DFT results

a-HfO$_2$ (6.7 OH/nm²), reaction MoOCl4 → MoOCl4* (in which the surface's O-H bond parts), 1.19 nm² surface unit cell by r2SCAN+rVV10 (remark: this method missed its lab check on barriers; a structure isn't fully relaxed; includes a rearrangement of the surface; its electronic state is in doubt; one patch of a glass that a learned potential made; other bonds change too) => activation barrier (from the adsorbed state) 1.89 eV